compound & symmetry & method & net magnetization [Bohr magnetons per atom] \\
\hline
Pb7Cs & R-3m & DFT (PBEsol) & 0.00 \\